optB86b-vdW on r2SCAN geometries gives vacancy-mediated migration of titanium in Al3 Nb1 (space group No. 139) (on the Al sublattice, in a pair with one Al vacancy) (remark: not checked against measurements; an upper bound; activation energies built on it missed their lab check) a migration barrier within the (001) plane of 1.23 eV, an upper bound on the barrier to 3D long-range migration, Em of 1.46 eV and an E_saddle,max (solute hops) − E_min (solute–vacancy pair) of 0.85 eV. RPBE//r2SCAN+rVV10 predicts that the reaction AlCl3(g) → AlCl2* + Cl* (dissociative adsorption) at two bonded surface atoms (bare Ge and bare Ge) on hydrogen-passivated germanium (110) surface outside the reaction site (A = 1.36 nm² per surface cell) (remark: not checked against measurements) has an adsorption energy of the reactant before it reacts (negative values mean binding) of -0.53 eV and an energy of the product relative to the separated reactants of -0.29 eV. ωB97M-V/C-PCM//B3LYP-D4 predicts that OH⁻-induced splitting of Ga(OH)F(H2O)-NHGa(OH)2(H2O) (GaN model cluster) at its Ga–N bond under aqueous conditions (3 additional explicit water molecules, 1 M etchant, hydrolysis) (remark: this method missed its lab check; includes the metal's uptake of water; the metal may hold too few waters; forms with a further bridge, which can be much lower, were left out) has a ΔGRC relative to isolated reactants (T = 25 °C) of -62.1 kJ mol⁻¹, a free energy barrier to Ga–N bond breaking measured from the isolated reactants at 25 °C of -18.7 kJ mol⁻¹ and a Gibbs free energy change from the separated reactants to the product complex at 25 °C of -76.7 kJ mol⁻¹. optB88-vdW on rev-vdW-DF2 geometries gives an ordered monolayer of the carboxylic acid C13H23F3O2 (R-COOH → RCOO* + ½ H2, R = 12,12,12-trifluorododecyl) on bare Au(111) (4.58 molecules per nm², 1 per cell) (remark: not checked against measurements; without the herringbone reconstruction) a per-molecule reaction energy ΔEr (from the uncoated surface and gaseous reactant, ΔEr < 0 favorable) of -1.25 eV. HSE06 on r2SCAN geometries predicts that an excess Ba atom dissolved in porous OSG (SiCOH) at two methyl groups per three Si (EF = (E_VBM + E_CBM)/2) (remark: not checked against measurements; the glass is a bond-switching model) has a thermodynamically stable charge state of 2 e. DFT-r2SCAN predicts that interstitial O near the interface of amorphous HfO2 on amorphous SiO2 (3.4 Å into the amorphous HfO2 from interface 2, bonded to 2 O at charge +2, bonded to 4 Hf at charge -2) (remark: one site in one model; a metastable level in HSE06; the same calculation in HSE06 missed its lab check) has a (0/-1) charge transition level above the VBM of amorphous HfO2 of 1.70 eV. HSE06 ΔSCF on r2SCAN+rVV10 geometries gives a C atom (bonded to 2 H, C and S) of intact adsorbed EtSH on bare β-Si3N4(10-10) (coverage 0.76 per nm²) (remark: not checked against measurements; less sure, as electrons probably drifted into a level that the hole pulls down) a ΔEB(C 1s) vs. C bonded to 2 H, C and S in the free CH3CH2SH molecule of 0.71 eV. G0W0@ωB97X-D3(BJ)//ωB97X-D3(BJ) predicts that gaseous W(O)H (name: hydridooxotungsten) (remark: not checked against measurements) has an electron binding energy of occupied level 7, numbered downward from the highest with degenerate levels taken together of 13.4 eV, an electron binding energy of occupied level 8, numbered downward from the highest with degenerate levels taken together of 13.7 eV and an electron binding energy of occupied level 9, numbered downward from the highest with degenerate levels taken together of 28.3 eV. HSE06 on r2SCAN geometries gives a Zn atom (bonded to 5 O; 3.64 Å from the defect) at interstitial H (charge -1; as H on metal; nearest metals In at 1.8 Å, In at 1.9 Å, In at 2.8 Å, Ga at 3.1 Å and In at 3.5 Å) in amorphous mixed oxide of indium, gallium and zinc in the atomic proportions 5:1:6 (remark: such values missed their lab check; a learned potential made the glass; usually not the lowest form at this charge; includes a lasting rearrangement of the glass) a ⁶⁷Zn C_Q of -30.9 MHz. r2SCAN+rVV10 predicts that the etch step *Ga + *OH + HCl(g) + H2O(g) → *Ga-Cl + H2O(g) + H2O(g) (HCl turning OH into H2O, with H2O as the proton's relay) on hydroxylated β-Ga2O3(010), with 5.8 terminal OH and 5.8 bridging OH per nm² (1.37 nm² cell) has a change in supercell dipole along the outward surface normal, from the pre-reaction surface to the post-reaction surface free of gaseous products of -0.27 e Å. DFT-r2SCAN predicts that β-Ga2O3 (C2/m) with Se on 4.17% of the Ga sites (1.6×10²¹ cm⁻³) (periodic array of neutral dopants, site beside 4 O, at the undoped r2SCAN lattice, site symmetry m) (remark: not checked against measurements; another form is close in energy, and other methods may prefer it) has an average linear lattice expansion if the cell were free to relax of 0.444 %, an εa, dopant-induced strain along a with the cell relaxed of 0.354 %, a strain along the b axis on full cell relaxation of 0.426 %, a lattice strain normal to a and b if the cell were freed of 0.552 %, a dopant lattice expansion coefficient β = (Δa/a)/N of 2.80 Å3 and a computed strain-induced band-gap shift (dopant lattice strain only) of -0.107 eV. ωB97M-V/C-PCM//B3LYP-D4 gives HF2⁻-induced splitting of TaO(OH)2-OTaO(OH)2 (Ta2O5 model cluster) at its Ta–O bond under aqueous conditions (pathway with the entering group first bound to the metal, at 1 M etchant with 3 more explicit waters) (remark: this method missed its lab check; includes the metal's uptake of water; the metal may hold too few waters; forms with a further bridge, which can be much lower, were left out) a ΔGRC relative to isolated reactants (T = 25 °C) of -117.4 kJ mol⁻¹, a Gibbs free energy difference ΔG at 25 °C of transition state 1 (Ta-F formation accompanied by H transfer) with respect to the sum of the isolated reactants of -96.4 kJ mol⁻¹, a ΔG of TS2 vs. separated reactants (H transfer, 25 °C) of -155.1 kJ mol⁻¹, a free energy of intermediate 2, with the bond unbroken and a new non-aqua ligand on the metal centre, relative to the isolated reactants at 25 °C of -171.2 kJ mol⁻¹ and a relative Gibbs energy of the third transition state (Ta-F bond formation, 25 °C, separated reactants = 0) of -145.1 kJ mol⁻¹. DD-PBE0 on HSE06 geometries gives a vanadium-for-titanium substitution in anatase (TiO2) (charge -1, spin 1, about C2v symmetry, nucleus: O with 2 Ti at 1.85 to 1.93 Å and 1 V at 2.01 Å, 2.01 Å from the atom with the most spin, mean of 2 alike) an isotropic ¹⁷O HFCC of 1.54 MHz, a ¹⁷O anisotropic hfi parameter (A∥ − a)/2 of -1.05 MHz, a CQ(¹⁷O) of -1.02 MHz and a ∫(ρ↑ − ρ↓) dV over the atom's Voronoi cell of 0.027 electrons. r2SCAN+rVV10 with PBEsol's Born charges and ε∞ predicts that perovskite BaZrO3 with 1 Mg for Zr and 2 Nb for Zr in 8 formula units (lowest arrangement found, stress-free, space group P4/m, pseudocubic axes a ≤ b ≤ c, single domain at 0 K and fixed strain) (remark: this method missed its lab check; its symmetry isn't settled) has an average static dielectric constant of 62.3, a static κ along the a axis of 63.6, a static dielectric constant along b of 61.6 and a static dielectric tensor component εcc of 61.6. DFT-r2SCAN predicts that an O atom (bonded to 2 In and 1 Zn; 3.48 Å from the defect) at an O vacancy holding one H (charge +1; as H on metal; the missing O was bonded to 3 In and 1 Zn; nearest metals In at 2.0 Å, In at 2.3 Å, Zn at 2.6 Å, In at 2.7 Å and In at 3.6 Å) in non-crystalline In-Zn oxide of metal composition In:Zn = 1:3 (remark: not checked against measurements; a learned potential made the glass; without the cell's charged background, about 0.2 eV higher per unit of positive charge; with the core hole its sign may differ) has an O 1s binding energy shift in the initial-state approximation, relative to the O mean in the pristine film of -0.25 eV and an initial-state oxygen 1s core-electron binding energy minus that of the same atom without the defect of 0.03 eV. harmonic transition-state theory on optB88-vdW//rev-vdW-DF2 gives dissociation of adsorbed CuI into Cu and I on the Al-terminated (001) surface of θ-CuAl2 at a CH3 precoverage of 6.8 nm⁻² (in-plane cell area 1.46 nm²) (remark: the same calculation in rev-vdW-DF2 missed its lab check on clean surfaces' barriers; the surface itself rearranges; the layer rearranges into a higher form than its reference, and a lower one may exist; an adsorbed atom has sunk below the surface; no saddle, as the path falls straight to the products) a log10 of the reverse rate coefficient in s⁻¹ per surface site at 300 °C, for unit coverages of the reacting species of 10.4.